Computed values

five-coordinate site of α-AlF3(01-12), ligand transfer F* + BCl3 → Cl* + BFCl2, which hands Cl to a top Al atom (originally bonded to 5 F), 1.92 nm² slab cell; r2SCAN+rVV10 (remark: the ligand ends on another atom); zero-point correction to ΔEr, non-interacting reactants to non-interacting products 0.01 eV
zinc-blende Si0.5Ge0.5, point defect Se_{Si}, alloy with ordered site occupancy, spin-only moment 0 μ_B at charge state +2, 1 μ_B at charge state +1; DD-r2SCAN; generalized coordinate change ΔQ, charge states +2/+1 0.62 amu^½ Å; ΔR_max between charge states +2 and +1 0.02 Å
Ti(OiPr)4 adsorbed on bare NiSi(010), in the setting Pnma, whose b is the shortest axis, not dissociated, surface concentration 0.44E14 cm-2; r2SCAN+rVV10 (remark: partly dissociated, with a bond stretched by over 18%; the thin slab distorts; the surface is metastable, as it has a lower form); distortion energy of the surface on adsorption 0.31 eV; adsorbate deformation energy 3.19 eV; interaction energy of the deformed adsorbate and surface -7.09 eV; nonlocal correlation contribution to the adsorption energy (dispersion) -1.25 eV
aluminum diboride [P6/mmm], (11-20)-oriented single crystal, current direction [0001], completely diffuse boundary scattering at the surfaces; r2SCAN + a Boltzmann size-effect model (remark: not checked against measurements; its bulk resistivity comes from a calculation that missed its lab check); 295 K resistivity of a square nanowire, 5 nm × 5 nm cross-section 17.0 uOhm cm; 295 K resistivity of a square nanowire, 10 nm × 10 nm cross-section 10.7 uOhm cm; 295 K resistivity of a square nanowire, 20 nm × 20 nm cross-section 7.22 uOhm cm
reaction of the SiGe model cluster SiH2(GeH3)-GeH3 with OH⁻ and N(CH3)4⁺ in water that breaks the Si–Ge bond, extra explicit H2O: 3, etchant: 1 mol/L, preassociated, mechanism: associative; r2SCAN-D4/SMD//B3LYP-D4 (remark: this method missed its lab check; no saddle was found, so a constrained structure stands in for it); Gibbs free energy of TS2 (Si–Ge bond cleavage) relative to the separated reactants at 25 °C 37.5 kJ/mol
one Cu atom on a perfect GaS monolayer without a substrate, at its most stable site; r2SCAN+rVV10; absolute out-of-plane displacement from the sheet mid-plane 0.14 Å; q_Bader(Cu) 0.16 e; local magnetic moment on the Cu atom from Hirshfeld partitioning 0.08 Bohr magnetons; total magnetic moment 1 Bohr magnetons; shortest copper–sulfur distance 2.25 Å; shortest copper–gallium distance 2.37 Å
Si vacancy near the interface of coherently strained Si0.5Ge0.5 on a Si(001) substrate, 0.7 Å from interface 1 into the Si, bonds to 1 Ge and 3 Si; HSE (remark: one site in one model); spin-only total magnetic moment of the supercell, charge state 0 0.00 Bohr magnetons; shortest Si-Ge distance across the vacancy in charge state 0 2.93 Å
the gas-phase dissociation PClBr2⁺ → PBr2 + Cl⁺; ωB97M-V//ωB97X-D3(BJ) (remark: not checked against measurements); ΔE of dissociation at 0 K 6.75 eV